Compound  Space group  System  Theory  Remark  Result
HfO2 with the monoclinic P21/c structure, Sr acceptors on 3.12% of the cation sublattice, O-site vacancies (1.56%) providing charge compensation  -  film constrained in plane to the (001) net of the polar phase, biaxially strained by -2%, own lowest-energy orientation, alloy modeled by one Hf31SrO63 SQS  r²SCAN+rVV10  -  mean Bader charge of Sr 1.58 e; mean Bader charge of Hf 2.71 e; mean Bader charge of O -1.36 e
rhombohedral InGaZnO4 (R3m) with F substituting for 6.25% of the O (3.1×10²¹ dopants per cm³)  -  crystal with Ga and Zn in separate layers, periodic array of neutral dopants, site beside 1 Ga and 3 Zn, at the undoped r2SCAN lattice, site symmetry 3m, no spin-orbit coupling  HSE06 on r²SCAN geometries  this method missed its lab check; another form is close in energy, and other methods may prefer it  calculated change in the band gap (undoped host with as many electrons in jellium) -0.244 eV; rise of the absorption edge (undoped host with as many electrons in jellium) 1.878 eV; optical effective mass (undoped host with as many electrons in jellium) 0.610 m_e; unscreened plasma energy (undoped host with as many electrons in jellium) 2.63 eV
glassy Al3O3N  -  reaction Al-N + H2O → Al-OH + H-N of one molecule with one Al-N bond, at one 1.89 Å bond picked as typical, with the attacked Al bonded to 2 O and 2 N, and the leaving N to 4 Al at angles of 95°, 105° and 127° to the bond, before the molecule comes  r²SCAN+rVV10  a learned potential made the glass  Bader charge of the attacked Al 2.44 e; Bader charge of the leaving N -2.39 e
the reaction 2 MoO2Cl2(g) → Mo(s) + MoCl4(g) + 2 O2(g)  -  -  optB88-vdW//rev-vdW-DF2  this method missed its lab check, putting depositions too far uphill  electronic reaction energy 10.42 eV; reaction free energy with each gas at 1 bar (200 °C) 9.68 eV; reaction free energy with each gas at 1 bar (300 °C) 9.54 eV; reaction free energy with each gas at 1 bar (400 °C) 9.39 eV
a-SiO2 with a Si-CH3 coverage of 4.1 nm⁻²  -  reaction MoCl5 → MoCl4* + Cl* (opening one of the surface's Si-O bonds), 1.45 nm² surface unit cell  r²SCAN+rVV10  one patch of a glass that a learned potential made; the slab may have a lower form  Bader charge of the reacting Si atom at the transition state 3.28 e; Bader charge of the reacting O atom at the transition state -1.26 e; Bader charge of the reacting Mo atom at the transition state 2.23 e; Bader charge of the reacting Cl atom at the transition state -0.76 e
unsupported 5-cation-layer (111) slab cleaved from ferroelectric o-ZrO2 (Pca21)  -  polarization along c, HCl adsorbed on both sides, 3 per side per 46 Å² surface cell  r²SCAN+rVV10  not checked against measurements; it may have no barrier to the lower form; sensitive to the arrangement of H; only metastable; the k-mesh can miss a band edge  electron affinity (from the bulk band edge, polarization's positive face) 2.70 eV; electron affinity (from the bulk band edge, polarization's negative face) 4.71 eV
uncovered MgO (100) crystal face  -  etch step *MgBr + HBr(g) → *MgBr-Br + H (on 1 O) (HBr splitting its H-Br bond; once the site has reacted with 1 HBr), 1.41 nm² supercell  HSE06-D3(BJ)//r²SCAN+rVV10  not checked against measurements  adsorption energy before reaction (negative if bound) -0.80 eV
gaseous BCl3(AsH3)  -  -  PBE0-D3(BJ)  -  dipole moment 5.15 D; HOMO energy -8.25 eV; calculated HOMO-LUMO gap 7.23 eV; zero-point energy 84.6 kJ/mol; standard entropy at 298 K 370 J/(mol K); harmonic wavenumber of the strongest infrared band 799 cm-1
Si on C's site near the interface of SiO2 on 4H-SiC(11-20)  -  3.7 Å into the 4H-SiC from interface 2, at a site bonded to 4 Si  HSE06  one site in one model  net spin moment (charge state 0) 0.00 μB; length of the Si atom's shortest bond, to Si (charge state 0) 2.153 Å; intrinsic atomic orbital (IAO) charge of the Si atom (charge state 0) -0.27 e
a-InGaZnO (In:Ga:Zn = 4:2:3)  -  O atom (bonded to 3 In and 1 Zn; 3.98 Å from the defect) at interstitial H (charge -1; as a hydroxyl; nearest metals Zn at 2.6 Å, In at 2.6 Å, In at 2.7 Å, Ga at 2.8 Å and Ga at 3.1 Å)  r2SCAN  not checked against measurements; a learned potential made the glass; it may ionize in a larger cell; metals trap two of the electrons, and in HSE06 such forms are almost never as stable as charge +1; without the cell's charged background, about 0.2 eV higher per unit of positive charge; with the core hole its sign may differ  initial-state O 1s binding-energy shift (relative to its element's mean in the defect-free film) 0.17 eV; initial-state O 1s binding-energy shift (relative to the same atom without the defect) 0.02 eV
neutral Sr atom interacting with a neutral Sb atom in vacuum  -  pair energy minus the sum of the isolated-atom energies, lowest state found  scalar-relativistic r²SCAN  not checked against measurements  interaction energy (2.2 Å apart) 1.883 eV; interaction energy (2.4 Å apart) 0.176 eV; interaction energy (2.6 Å apart) -0.755 eV; interaction energy (2.8 Å apart) -1.224 eV
a-InGaZnO (In:Ga:Zn = 1:4:1)  -  O vacancy (charge +1)  HSE06 on r²SCAN geometries  not checked against measurements; a learned potential made the glass; such forms are almost never the stable ones; some sites may ionize in a larger cell  standard deviation of the whole ESR pattern from In, Ga and H hyperfine splittings (mean over 29 sites) 171.4 mT; standard deviation of the whole ESR pattern from In, Ga and H hyperfine splittings (lowest of 29 sites) 36.6 mT; standard deviation of the whole ESR pattern from In, Ga and H hyperfine splittings (highest of 29 sites) 887.9 mT; scatter (1σ) of the standard deviation of the whole ESR pattern from In, Ga and H hyperfine splittings (over 29 sites) 202.7 mT
C  Fd-3m, #227  aluminum at a substitutional site, -1 charge state, excluding phonon scattering by free carriers  PBEsol (partly with r²SCAN force constants) + T-matrix and Boltzmann transport  the same calculation in r2SCAN missed its lab check on dopants that give free carriers  threshold defect concentration (lowering the lattice thermal conductivity at 300 K by 10%) 1.9e+18 cm⁻³; threshold defect concentration (lowering the lattice thermal conductivity at 300 K by 50%) 3.3e+19 cm⁻³
an extra C atom in amorphous TaN  -  in one cell, at the highest saddle of the easiest endless path, with nearby atoms N 1.87, Ta 2.04, Ta 2.05, Ta 2.20 Å away  r2SCAN  a learned potential made the glass  Bader charge of C -1.12 e; rough partial volume of C 7.2 Å³; largest displacement of a host atom (one of N) 1.04 Å
AuNa2Sn3  P6_3/mmc, #194  r2SCAN-relaxed structure  HSE06  -  product ρλ of resistivity and mean free path (constant mean free path, along a) 75.1 ×10⁻¹⁶ Ω m²; product ρλ of resistivity and mean free path (constant mean free path, along c) 79.3 ×10⁻¹⁶ Ω m²; product ρλ of resistivity and mean free path (constant mean free path, from the conductivity's mean over directions) 76.5 ×10⁻¹⁶ Ω m²
rutile TiO2  P42/mnm  Ag on Ti's site, net spin 1 μB at charge 0 and 0 μB at charge -1, in a metastable form at charge 0  HSE06  the spin is unsure; depends on the cell's size; such energies were too low in their lab check  vertical emission energy if radiative (electron capture at charge 0) 1.80 eV
H/Si(110) at a coverage of one H on every top-layer Si atom  -  etch step H2O2(g) → H2O (near the surface, with no covalent bond to it) + O (on the site's own Si and its neighbour Si), with the surface's Si-Si parted (the first reaction of H2O2 near the Si-Si back bond of (*Si)(*SiH)2Si(OH)), 1.25 nm² supercell  HSE06-D3(BJ)//r²SCAN+rVV10 with a ωB97M-V cluster correction  r2SCAN+rVV10 missed its lab check on barriers; another bond may react more easily  activation barrier (from the adsorbed state) 1.31 eV; transition-state energy (relative to the separated reactants) 0.97 eV; reverse barrier 6.39 eV
gas-phase HCl activation by CoCl2 through oxidative addition to yield CoHCl3  -  -  transition-state theory with Eckart tunneling on r²SCAN-D4//ωB97X-D3(BJ)  the same calculation in ωB97M-V missed its lab check on rates; in ωB97M-V at 300 °C it's limited by the product's own Gibbs energy, so only an upper bound; spin-contaminated; a species has a lower, rearranged form; needs a change of spin, so may be far slower; may be far slower at low pressure; a path in another spin may be far faster  log10 of the rate constant in cm³ molecule⁻¹ s⁻¹ (100 °C, doublet path, high-pressure limit) -27.3; log10 of the rate constant in cm³ molecule⁻¹ s⁻¹ (200 °C, doublet path, high-pressure limit) -24.0; log10 of the rate constant in cm³ molecule⁻¹ s⁻¹ (300 °C, doublet path, high-pressure limit) -21.9; log10 of the rate constant in cm³ molecule⁻¹ s⁻¹ (400 °C, doublet path, high-pressure limit) -20.3
aqueous conversion of [ZnCl2(H2O)2] (tetrahedral, singlet) to [ZnCl2(H2O)3] (trigonal bipyramidal, singlet)  -  balancing H2O in the liquid state  PBE0-D3(BJ)/SMD//B3LYP-D4 with no outer waters  not checked against measurements  standard Gibbs energy change at 25 °C 6.1 kJ/mol
Ru(EtCp)2 adsorbed on Ge(100)-(2×1), with one H on each dimer atom  -  0.78 intact molecules per nm²  r²SCAN+rVV10  -  shortest nonbonded distance from adsorbate Ru to surface H 3.17 Å; largest change in Ru-C bond length on adsorption 0.014 Å
Cl solute at the Σ13 (431)/[-111] symmetrical tilt grain boundary of fcc Cu  -  replacing Cu at the most open boundary site, coverage of one solute atom per 0.98 nm²  r2SCAN  this method missed its lab check  segregation energy from a substitutional site in bulk Cu (negative if bound) -1.13 eV
tetragonal SrTiO3(001) exposing a bare TiO2 surface plane  -  etch step *OH + *OH → *O + H2O(g) (H2O forming from OH and a neighbouring OH; once the site has reacted with 2 HBr), surface unit cell of 1.21 nm²  HSE06-D3(BJ)//r²SCAN+rVV10  not checked against measurements; a better way to the gas may need less  desorption energy of the gaseous product 1.24 eV
pristine (0001) facet of Co  -  ordered monolayer of the sulfonic acid C8H18O3S (R-SO3H → RSO3* + ½ H2, R = octyl), molecular coverage 3.81 nm⁻², 1 per periodic cell  optB88-vdW on rev-vdW-DF2 geometries  not checked against measurements; noisy by about 0.05 eV  work function of the uncoated surface 5.23 eV
antipolar orthorhombic (Pbca) HfO2 with Ti on 6.25% of the cation sites  -  stress-free, one quasi-random Hf30Ti2O64 cell  r2SCAN  not checked against measurements  calculated band gap (counting any defect levels) 3.39 eV